Calculated properties

monoclinic Al$_3$GaSiO$_8$ [Cm, monoclinic] | HSEsol (remark: doubtful: it includes the strain energy of another functional's geometry) | energy of mixing from Al4SiO8 and Ga4SiO8 in the C2/m structure 11.59 meV/atom